rigid-ion Morse (force field) predicts that ordered Sn0.25Ge0.25Si0.5O2 in Imm2, #44 (biaxially strained by +2% in the (010) plane, cell otherwise fixed) has a strain-induced change in total energy of 15.94 meV per atom and an average in-plane stress (tensile positive) of 12.65 GPa.
Stillinger-Weber (force field) gives Zn6S5Se in P3m1, #156 (biaxially strained by -3% in the (0001) plane) a strain-induced change in total energy of 16.26 meV per atom and an average in-plane stress (tensile positive) of -5.025 GPa.
PET-OMat-S (machine-learned potential) gives LaAlSi in I41md, #109 (biaxially strained by -1% in the (001) plane) a strain-induced change in total energy of 1.993 meV per atom and an average in-plane stress (tensile positive) of -1.409 GPa.
SevenNet-0 (machine-learned potential) gives ordered Ba0.5Sr0.5ZrO3 in Amm2, #38 a lowest optical-branch frequency at the BZ center (negative for an imaginary mode) of -32.43 1/cm.